Simulation summary

Fe-Ir compound Fe₅Ir [Cmmm] by DFT-r2SCAN -> enthalpy of formation -0.12 eV atom⁻¹
strontium vanadium oxide SrV₂O₅ [Pmmn] by DFT-HSE06 -> enthalpy of formation -2.87 eV atom⁻¹
Mn-Rh-Al compound Mn₂Rh₃Al [Cmmm] by DFT-r2SCAN -> enthalpy of formation -0.70 eV atom⁻¹
AsTeSe₂ [P1] by optB86b-vdW -> enthalpy of formation 0.01 eV atom⁻¹
calcium zirconium manganese silicide CaZrMn₄Si₄ [P4/mmm] by DFT-r2SCAN -> enthalpy of formation -0.51 eV atom⁻¹
TbOsB2 [Pnma] by DFT-r2SCAN -> enthalpy of formation -0.63 eV atom⁻¹
Mn-Fe-Ga compound MnFe₂Ga₃ [Cmmm] by DFT-r2SCAN -> enthalpy of formation -0.15 eV atom⁻¹
Ho-Cd compound HoCd₄ [Imma] by DFT-r2SCAN -> enthalpy of formation -0.24 eV atom⁻¹
Lu-Ni-Sn compound Lu₆Ni₂Sn [Immm] by DFT-PBEsol -> enthalpy of formation -0.43 eV atom⁻¹
HgAl₂Sb₂O₇ [R32] by DFT-r2SCAN -> enthalpy of formation -1.93 eV atom⁻¹
thallium tantalum sulfide TlTaS₃ [Pnma] by r2SCAN+rVV10 -> enthalpy of formation -0.96 eV atom⁻¹
niobium chromium boride Nb₂CrB₂ [P4/mbm] by DFT-r2SCAN -> enthalpy of formation -0.66 eV atom⁻¹